Simulation summary

With rev-vdW-DF2, we obtain for solid Er(C14H26NO2)3 (C14H26NO2 has SMILES COCCN=C(C=C([O-])C(C)(C)C)C(C)(C)C) (molecular crystal, SG P21/c, 4 f.u./primitive cell) a mean Er-O bond length of 2.295 Å, a mean Er-N bond length of 2.420 Å, a shortest intermolecular H-H contact of 2.08 Å, a shortest intermolecular O-H contact of 2.46 Å and a shortest intermolecular C-C contact of 3.31 Å.